unsupported 8-cation-layer HfO$_2$ (101) slab cleaved from the tetragonal P42/nmc phase, indexed on a 3.6 × 3.6 × 5.2 Å cell, with 4 × (O replaced by 2 F) on each face per 45 Å² cell by one-shot HSE06 on r2SCAN+rVV10 orbitals and geometries (remark: not checked against measurements) => bulk energy of the parent phase with respect to monoclinic P21/c bulk 155.5 meV per cation
a free-standing (011) film of 8 cation layers cut from polar orthorhombic (Pca21) ZrO2, polar axis c, with 2 × (F⁻ added on the positive face and O replaced by F on the negative face) per 38 Å² cell by r2SCAN+rVV10 (remark: not checked against measurements) => bulk energy of the parent phase with respect to monoclinic P21/c bulk 34.8 meV per cation
a free-standing (101) film of 3 cation layers cut from tetragonal (P42/nmc) Hf0.5Zr0.5O2, indexed on a 3.6 × 3.6 × 5.2 Å cell, Hf and Zr in alternate planes, with 4 × (O replaced by 2 F) on each face per 45 Å² cell by HSE06 on r2SCAN+rVV10 geometries (remark: not checked against measurements) => bulk energy of the parent phase with respect to monoclinic P21/c bulk 124.8 meV per cation